First-principles data

PBEsol predicts that strontium titanium tin oxide (Sr3Ti2SnO9) (space group P-3m1) has a softest optical mode frequency at q = 0 (negative if unstable) of -27.35 1/cm, an average high-frequency dielectric constant of 5.342, a direction-averaged n(0) of 2.311 and a birefringence (n_e − n_o) of -0.026. HSE06 predicts that radium magnesium bismuth hydride (RaMgBiH) (space group P3m1) has a softest optical mode frequency at q = 0 (negative if unstable) of 65.97 1/cm. r2SCAN predicts that gallium aluminum nitride (GaAlN2) (space group P4/nmm) (at a pressure of 2 GPa) has a softest optical mode frequency at q = 0 (negative if unstable) of 163.4 1/cm, a mean κ_lat (T = 300 K) of 22.17 W m⁻¹ K⁻¹, a lattice thermal conductivity κ_⊥ (normal to c) at 300 K of 24.27 W m⁻¹ K⁻¹, a κ_L along the c axis at 300 K of 17.97 W m⁻¹ K⁻¹ and an average lattice thermal conductivity of the isotopically pure crystal at 300 K of 22.31 W m⁻¹ K⁻¹. PET-OMat-S (machine-learned potential) gives ZrCoNi4 (space group F-43m) (at 2.5 GPa) a softest optical mode frequency at q = 0 (negative if unstable) of 90.97 1/cm. SevenNet-0+D3(BJ) (machine-learned potential) gives BiTeF (space group P3m1) (under uniaxial strain of +1.6% in the [11-20] direction, other dimensions fixed) (remark: doubtful: it relaxed to a cell whose proportions differ from the given one's by over 8%) a softest optical mode frequency at q = 0 (negative if unstable) of 74.97 1/cm. PBEsol predicts that potassium monoxide (space group Pnma) has a softest optical mode frequency at q = 0 (negative if unstable) of 61.68 1/cm. PET-OMat-S (machine-learned potential) gives delafossite CuFeO2 (space group R-3m) a softest optical mode frequency at q = 0 (negative if unstable) of 119.6 1/cm. HSE12s predicts that LaSc2Cu (space group P4mm) has a softest optical mode frequency at q = 0 (negative if unstable) of 77.24 1/cm. HSE06 gives aluminum gallium telluride (AlGaTe3) (space group Cc) a softest optical mode frequency at q = 0 (negative if unstable) of 37.25 1/cm. HSE06 gives BaPdPO6 (space group P312) a softest optical mode frequency at q = 0 (negative if unstable) of 91.05 1/cm. PBEsol gives ZrNbGe2Sb2 (space group P4mm) (biaxially strained by -3% in the (001) plane) a softest optical mode frequency at q = 0 (negative if unstable) of 111.6 1/cm. PBEsol predicts that intermetallic ZrIr2Ga (space group P4/mmm) has a softest optical mode frequency at q = 0 (negative if unstable) of 98.79 1/cm, a basal-plane ρ_e-ph at 300 K of 22.43 uOhm cm, a phonon-limited resistivity along the c axis at 300 K of 5.549 uOhm cm, a total EPC strength λ of 0.220 and an electronic mean free path ℓ at 300 K of 15.06 nm. r2SCAN predicts that InGa4P3As2 (space group R3m) (+1.5% uniaxial strain along [11-20], other dimensions held) has a softest optical mode frequency at q = 0 (negative if unstable) of 45.36 1/cm. PBEsol predicts that intermetallic MnNi2Ga (space group P4/mmm) (constrained to the MnIr2Ga lattice) has a softest optical mode frequency at q = 0 (negative if unstable) of 73.34 1/cm. BEEF-vdW gives AgCuGa2Te3S (space group Cm) (biaxially strained by +3% in the (001) plane) a softest optical mode frequency at q = 0 (negative if unstable) of 40.32 1/cm. HSE06 gives intermetallic W2IrNi (space group Pmm2) (uniaxial strain ε = -3% along [100]) a softest optical mode frequency at q = 0 (negative if unstable) of 88.20 1/cm. r2SCAN predicts that cadmium gallium telluride (space group P-42m) has a softest optical mode frequency at q = 0 (negative if unstable) of 47.45 1/cm. PBEsol gives Y6N3S2O (space group C2/m) a softest optical mode frequency at q = 0 (negative if unstable) of 117.8 1/cm. PBEsol gives Na2Te5 (space group C2/m) a softest optical mode frequency at q = 0 (negative if unstable) of 17.08 1/cm. MACE-MPA-0 (machine-learned potential) gives titanium(II) sulfide (space group P-6m2) (+0.75% [1-100]/[0001] shear strain) a softest optical mode frequency at q = 0 (negative if unstable) of 280.4 1/cm. r2SCAN gives Ta2TiSi3C6 (space group P3m1) (+2.4% [0001]/[11-20] shear strain) a softest optical mode frequency at q = 0 (negative if unstable) of 50.17 1/cm. HSE06 predicts that Sc3Se2S2 (space group C2/m) ((001) plane strained biaxially by +3%, remaining dimensions unchanged) has a softest optical mode frequency at q = 0 (negative if unstable) of 97.92 1/cm. r2SCAN+D3(BJ) gives zirconium trisulphide (space group P21/m) (uniaxial strain ε = +1% along [100]) a softest optical mode frequency at q = 0 (negative if unstable) of 82.95 1/cm. PBEsol gives cesium lanthanum lutetium sulfide (Cs2LaLuS4) (space group P-3m1) a softest optical mode frequency at q = 0 (negative if unstable) of 36.32 1/cm, an average high-frequency dielectric constant of 5.213, a direction-averaged n(0) of 2.283 and a birefringence (n_e − n_o) of -0.157. HSE12 predicts that η-Ti3N2 (space group R-3m) has a softest optical mode frequency at q = 0 (negative if unstable) of 171.0 1/cm. EAM (force field) gives intermetallic TiAu3 (space group P4/mmm) a softest optical mode frequency at q = 0 (negative if unstable) of 54.29 1/cm. PET-MAD-S 1.6 (machine-learned potential) predicts that LaAuN (space group P4/nmm) has a softest optical mode frequency at q = 0 (negative if unstable) of 71.14 1/cm. HSE06 gives Au4AgIn (space group C2/m) (+1.6% uniaxial strain along [001]) a softest optical mode frequency at q = 0 (negative if unstable) of 40.64 1/cm. r2SCAN gives intermetallic CoNi3Cu2Sn2 (space group Fmmm) (at a pressure of 6 GPa) a softest optical mode frequency at q = 0 (negative if unstable) of 78.37 1/cm. LDA gives MgInNO (space group Pmc21) a softest optical mode frequency at q = 0 (negative if unstable) of 75.62 1/cm. SevenNet-l3i5 (machine-learned potential) predicts that vanadium tantalum carbide (VTaC) (space group R3m) has a softest optical mode frequency at q = 0 (negative if unstable) of 180.8 1/cm. PET-OMat-S (machine-learned potential) predicts that magnesium zinc tungsten nitride (MgZn2WN4) (space group I-42m) has a softest optical mode frequency at q = 0 (negative if unstable) of 148.8 1/cm.